According to r²SCAN ΔSCF on r²SCAN+rVV10 geometries, a surface Ru atom (bonded to 6 Al and 4 Ru, and to F of the adsorbate; level with the adsorbate-free surface's top heavy atom) beside intact adsorbed MoF6 on bare (110) face of RuAl (coverage 1.00 per nm²) (remark: its lab check passed, but had no case like this; partly dissociated, with a bond stretched by over 18%; at best metastable, as a reacted form is lower) has a XPS chemical shift of Ru 3d5/2 from the substrate component of -0.05 eV, a Ru 3d5/2 core-level shift excluding final-state screening, relative to the same line of the substrate of 0.06 eV and a relaxation contribution to the Ru 3d5/2 chemical shift with respect to the substrate peak of -0.11 eV.